Simulation summary

monoclinic HfO2, Y–C defect pair (YHf–CO), charge +3, on the O site with 3 Hf at 2.04 to 2.14 Å, atom: O with 1 C at 1.29 Å, 1 Hf at 2.16 Å and 1 Y at 2.35 Å, 1.3 Å from the defect
functional: r²SCAN ΔSCF
remark: such values missed their lab check
O 1s XPS chemical shift vs. the equivalent site in the defect-free crystal: 3.52 eV
O 1s core-level binding energy shift relative to the average over O sites in the perfect crystal: 3.27 eV
initial-state contribution to the O 1s core-level shift relative to the same site in the perfect crystal: 3.18 eV
final-state relaxation contribution to the O 1s BE shift from the perfect-lattice value at the same site: 0.34 eV